According to r²SCAN, VSnO4 in Cmmm (1 + 1 superlattice) has a mean distance from V to its 6 nearest neighbours of 1.943 Å.